Calculated properties

Calculations on Mg2ScTi3C2Sn2 in Fmmm with LDA yield a density of states within about 0.4 eV of the Fermi level of 0.683 states/eV per atom. Calculations on K3MgCoBiO6 in C2 with TM yield a density of states within about 0.4 eV of the Fermi level of 0.322 states/eV per atom, a spin polarisation near the Fermi level of -96.22 % and a largest spin moment on one atom of 2.624 μB.